1. unterminated diamond(001) surface in its 2×1 reconstruction, neutral Si atom on C's site, surface cell area 1.01 nm²: r2SCAN+rVV10 (remark: includes a rearrangement of the surface; its electronic state is in doubt) average silicon–host bond length in the first atomic layer of the surface 1.91 angstrom